DFT results

Q: What does HSE06 hybrid DFT give for Te at the Se position (Te(Se)) (next to 1 Ga) in Ga1 La1 Se2 (space group Pm) (12.5% Te-doped)?
A: The computed width of the largest electronic gap close to EF is 1.026 eV and the computed energy of the lowest unoccupied state relative to the highest occupied state is 1.026 eV.

Q: What does SevenNet-0 (machine-learned potential) give for a neutral vacancy on the Te sublattice (V(Te)) in Np1 Sb1 Te1 (space group P4/nmm) (vs. pure elements, 24 atoms/cell)?
A: The energy of formation is 2.35 eV.

Q: What does PET-MAD-S 1.6 (machine-learned potential) give for a neutral native Pd interstitial (Pdᵢ) in Hf1 Pd2 Pt1 Te8 (space group P3m1) (vs. pure elements, 36 atoms/cell)?
A: The energy of formation is -0.20 eV.

Q: What does vdW-DF3-opt2 give for Ca3 Se4 Sn1 (space group Pm-3m)?
A: The mean atomic volume is 25.9 Å^3/atom.